DFT results

1. Zr3SSe5 in P3m1, at 2 GPa: GW (G0W0@HSE06) calculated electronic band gap 0.95 eV
2. Ag3CuBa2O4 in #12: HSE06 calculated electronic band gap 3.01 eV
3. VTaAsP in #44: HISS calculated electronic band gap 0.00 eV
4. InCu2Mg3 in #123, (001)-plane biaxial strain: -1.5%: SCAN calculated electronic band gap 0.00 eV